1. HfMoZr4N6 (space group Pm): MACE-MPA-0 (machine-learned potential) bulk modulus 254 GPa
2. (1 0 0)-oriented RbGdTe4 surface (space group P4/nbm), t_film = 13.5 Å: DFT (r2SCAN) largest spin moment on one atom 6.809 μB
3. (0 1 0)-oriented Bi2Te2Se surface (space group P21/m), t_film = 8.7 Å: TM (remark: doubtful: the cells may differ in a second way, such as a distortion that only some of them made, so their differences needn't come from the stated change) electron affinity 4.56 eV
4. Y6GeTe3Se2 (space group C2/m): DFT (r2SCAN) lattice constant a 7.278 Å, lattice constant b 12.60 Å, lattice constant c 7.464 Å, density 5.882 g/cm³, mean distance to the nearest neighbour 2.905 Å, β of the conventional cell 108.9 °